{"formula": "monoclinic ZrO₂", "case": "C_O–Ca_Zr center, charge -1, spin 1/2, on the O site with 3 Zr at a mean 2.09 Å, about C1 symmetry, nucleus: Zr with 7 O at 2.05 to 2.27 Å, 3.13 Å from the atom with the most spin", "xc": "r2SCAN on HSE06 geometries", "remark": "the isotropic part lacks core polarization; in a test radical the isotropic part was over 25% off the all-electron value", "b(⁹¹Zr) (axial hf coupling, A∥ = a + 2b) [MHz]": -2.01}